{"formula": "film of cubic YH2(111) on rhombohedral Y2C(0001)", "xc": "r2SCAN+rVV10", "ideal work of separation [J/m2]": 1.66, "shortest distance across the interface [Å]": 2.31, "work function of YH2 minus that of Y2C [eV]": -1.04}
{"formula": "P-6m2 WN(10-10) on F-43m ScPtSb(100)", "xc": "r2SCAN+rVV10", "remark": "this method failed a lab check: work of separation", "ideal work of separation [J/m2]": 1.39}
{"formula": "P63/mmc Cd(0001) on Pm-3m Sc3InN(111)", "xc": "r2SCAN+rVV10", "ideal work of separation [J/m2]": 1.71, "shortest distance across the interface [Å]": 2.87, "work function of Cd minus that of Sc3InN [eV]": -0.105}
{"formula": "hexagonal Ti(10-10)/tetragonal BaHfN2(001)", "xc": "r2SCAN+rVV10 with HSE06 band edges", "remark": "this method failed a lab check: a barrier's change between two metals on one substrate", "n-type Schottky barrier [eV]": 0.0847, "p-type Schottky barrier [eV]": 2.06}
{"formula": "cubic CaO(100) on top of orthorhombic perovskite NaMgF3(101)", "xc": "r2SCAN+rVV10 with HSE06 band edges", "valence band step from NaMgF3 to CaO [eV]": 3.52, "conduction band step from NaMgF3 to CaO [eV]": -0.777}
{"formula": "P63/mmc Zr(0001) on Pnma PdSi(111), fit 2", "xc": "r2SCAN+rVV10", "ideal work of separation [J/m2]": 3.92, "shortest distance across the interface [Å]": 2.64, "work function of Zr minus that of PdSi [eV]": -0.440}
{"formula": "Fm-3m CdF2(110) on I-42d CuGaS2(110)", "xc": "r2SCAN+rVV10 with HSE06 band edges", "valence band step from CuGaS2 to CdF2 [eV]": -4.10, "conduction band step from CuGaS2 to CdF2 [eV]": -1.06}
{"formula": "R-3c Al2O3(01-12) on P41212 TeO2(100)", "xc": "r2SCAN+rVV10", "ideal work of separation [J/m2]": 0.759, "shortest distance across the interface [Å]": 1.87, "interfacial dipole [eV]": 0.624}
{"formula": "W(110) contact to ML ZrSe2", "xc": "r2SCAN+rVV10 with HSE06 band edges", "remark": "the sheet didn't stay whole; this method failed a lab check: a barrier's change between two contacts, against spectra", "n-type Schottky barrier [eV]": 0.469, "p-type Schottky barrier [eV]": 0.573}
{"formula": "monoclinic copper niobium telluride CuNbTe2", "sg": "No. 11", "xc": "DFT (r2SCAN)", "G [GPa]": 40, "Young's modulus E [GPa]": 101}
{"formula": "monoclinic Nb2Se(001)/chalcopyrite MgGeAs2(110)", "xc": "r2SCAN+rVV10 with HSE06 band edges", "remark": "this method failed a lab check: a barrier's change between two metals on one substrate", "n-type Schottky barrier [eV]": 1.21, "p-type Schottky barrier [eV]": 0.300}
{"formula": "film of fcc Au(110) on cubic SrF2(111), lattice match 3", "xc": "r2SCAN+rVV10", "shortest distance across the interface [Å]": 2.60, "interfacial dipole [eV]": 0.704}